At the MACE-MPA-0 (machine-learned potential) level, NbIr2 (P6/mmm, No. 191) shows a lowest zone-center optical phonon frequency (negative if imaginary) of 99.19 cm^-1.
At the SevenNet-l3i5+D3(BJ) (machine-learned potential) level, C16H8Se3 (P212121) shows a formation energy from the elements of 0.11 eV/atom.
According to rVV10, TaMo3Se6Te2 (Cm, No. 8) has a formation energy from the elements of -0.50 eV/atom.
At the r2SCAN level, PdCoPt4 (Pmmm) (on the lattice of PdCoNi4) shows a density of states within about 0.2 eV of the Fermi energy of 0.947 states/eV per atom, a DOS spin polarization near EF of -10.71 % and a maximum site-projected spin moment of 1.745 μB.
At the MACE-MPA-0 (machine-learned potential) level, TaWCSi (R3m, No. 160) shows a lowest zone-center optical phonon frequency (negative if imaginary) of 89.55 cm^-1.
According to GW (G₀W₀@r2SCAN), C2N2S3 (Pnma, No. 62) has a computed Eg (direct) of 4.958 eV.
At the rMS-RPBEl level, Hf2PtSe6 (R-3, No. 148) (remark: doubtful: it includes the strain energy of another functional's geometry) shows a formation energy from the elements of -0.91 eV/atom.
At the r2SCAN level, Ga2B3N3P2 (I-4m2) shows an average volume per atom of 10.3 Å^3/atom.